Simulation summary

At the r2SCAN molecular dynamics level, the recoil ejection of Si(CH3)3 from the surface of α-cristobalite SiO2(101) with 2.4 trimethylsilyl ether groups/nm² and 2.4 OH/nm² (9.128 eV of recoil energy imparted along the outward normal to the entire Si(CH3)3 moiety, attached via 1 Si–O bond with its Si lying 2.25 Å beneath the topmost atom, 1.63 nm² simulation cell, 0 K, single run) shows a largest displacement of any substrate atom when the Si(CH3)3 fragment breaks free of the surface of 0.88 Å.